O'3-NaNiO2(100) surface (film 5.0 angstroms in thickness) was studied in PBEsol, where its CBM depth below vacuum equals 6.2 eV. A two-dimensional crystal of orthorhombic GeSbTe (Pnna, orthorhombic) (2-layer slab) was studied in LDA, where its CBM depth below vacuum equals 4.3 eV. Within optPBE-vdW, a sheet of In5GaSe3S3 (Cm) (1 layer) is found to have a CBM depth below vacuum of 4.7 eV. The (11-20) surface of NaGdSe2 (R-3m) (4.1 Å film) was studied in PBEsol, where its CBM depth below vacuum equals 3.6 eV. hexagonal CsY2TlSe4(11-20) surface (P-6m2, hexagonal) (film 6.2 angstroms in thickness) was studied in optPBE-vdW, where its CBM depth below vacuum equals 2.8 eV. Within HISS, tetragonal Ag2InBS4(100) surface (I-4, tetragonal) (film 13.9 angstroms in thickness) is found to have a CBM depth below vacuum of 3.3 eV. Within LDA, a two-dimensional crystal of monoclinic CdMn2Br6 (C2/m, monoclinic) (2-layer slab) is found to have a CBM depth below vacuum of 4.5 eV. Within HSE06, monoclinic ScO2(010) surface (C2/m, monoclinic) (film 5.0 angstroms in thickness) is found to have a CBM depth below vacuum of 1.5 eV.